First-principles data

MoOCl4 adsorbed on a full inhibitor layer of acetic acid (bound by AcOH + OH* → C2H3O2* + H2O; 3.4 per nm²), less one molecule per cell, on amorphous SiO2 with 4.1 OH/nm² (1.45 nm² periodic slab model) was studied in transition-state theory on r2SCAN+rVV10 (remark: not checked against measurements; one patch of a glass that a learned potential made; the slab has a lower form; with estimated vibrations), where its Arrhenius activation energy of molecular desorption at 400 °C equals 0.97 eV, its log10 of the attempt frequency for molecular desorption in s⁻¹ at 400 °C equals 17.5, its log10(k_des/s⁻¹) for molecular desorption at 250 °C equals 8.1, its log10(k_des/s⁻¹) for molecular desorption at 400 °C equals 10.2 and its log10(k_des/s⁻¹) for molecular desorption at 550 °C equals 11.5.